Simulation summary

formula, symmetry, functional, volume [Å^3/atom]
Ba3La2Fe3O12, P1, r²SCAN+U, 13.7